DFT results

| crystal | symmetry | case | method | result |
|---|---|---|---|---|
| Cu2Mg5Cd3I18 | P321 | - | r2SCAN+rVV10 | volume 34 Å³/atom |
| Be3 Ni2 Si1 | P-3m1 | - | r²SCAN | shear modulus 84.9 GPa; Young's modulus 221 GPa |
| K2PtS2 | Immm | - | r2SCAN+rVV10 | density 4.74 g/cm³; energy above competing phases -120 meV/atom; cohesive energy 3.94 eV/atom |
| MgBe2AlN3 | R3m | - | HSE06 | energy of formation -1.2 eV/atom |
| Ag1 Lu1 Mg1 Te3 | R3m | temperature: 300 | GGA-PBEsol | lattice thermal conductivity in its best direction at 300 K by the Boltzmann equation in PBEsol 1.17 W/(m K); mean lattice thermal conductivity with one isotope of each element at 300 K by the Boltzmann equation in PBEsol 1.07 W/(m K); share of the heat-carrying phonons' scattering that is by four-phonon collisions at 300 K by the Boltzmann equation in PBEsol 33.4 %; free path beyond which half of the heat is carried at 300 K by the Boltzmann equation in PBEsol 36.2 nm; lattice thermal conductivity along a at 300 K by the Boltzmann equation in PBEsol 1.17 W/(m K); lattice thermal conductivity along b at 300 K by the Boltzmann equation in PBEsol 1.17 W/(m K) |
| Cs2 Hf1 O3 | Cmce | - | r²SCAN | volume 25 Å³/atom |
| (10-14)-oriented rhombohedral lanthanum ferrite surface | - | - | r²SCAN | surface energy 1.1 J/m2 |
| (01-12)-oriented Co1 Fe3 Si4 surface | P3_1 | - | r²SCAN | surface energy 2.1 J/m2 |
| Ge3 Zr1 | Cmcm | - | r²SCAN | coherence length without defects in r2SCAN 1452 nm; London penetration depth without defects 58 nm; product of λ and the phonons' mean square energy in r2SCAN 145 meV²; logarithmic mean energy of the phonons that couple in r2SCAN 16.2 meV |
| (010)-oriented Ti1 W3 surface | Immm | - | r²SCAN | surface energy 3.1 J/m2 |
| bismuth indate | R3c | - | r2SCAN+rVV10 | density 8.67 g/cm³; energy above competing phases 26 meV/atom; cohesive energy 4.35 eV/atom |
| Be3 S2 Se1 | Cmc2_1 | temperature: 300 | HSE06 | lattice thermal conductivity in its best direction at 300 K by the Boltzmann equation in HSE06 57.71 W/(m K); mean lattice thermal conductivity with one isotope of each element at 300 K by the Boltzmann equation in HSE06 60.94 W/(m K); share of the heat-carrying phonons' scattering that is by four-phonon collisions at 300 K by the Boltzmann equation in HSE06 3.1 %; free path beyond which half of the heat is carried at 300 K by the Boltzmann equation in HSE06 279.1 nm; lattice thermal conductivity along a at 300 K by the Boltzmann equation in HSE06 48.14 W/(m K); lattice thermal conductivity along b at 300 K by the Boltzmann equation in HSE06 50.37 W/(m K) |
| (001)-oriented As1 Ge3 P1 surface | C2/m | - | r²SCAN | surface energy 0.6 J/m2 |
| La1 S2 Tl1 | R-3m | start: r²SCAN | GW (G₀W₀@r2SCAN) | calculated band gap 2.9 eV |
| (211)-oriented Be2 Pt1 surface | I4/mmm | - | r²SCAN | surface energy 1.6 J/m2 |
| C2 Ti1 V1 | Fd-3m | - | r²SCAN | density 5.39 g/cm³; energy above competing phases 24 meV/atom; cohesive energy 6.91 eV/atom; states at Fermi level 0.37 per eV per atom |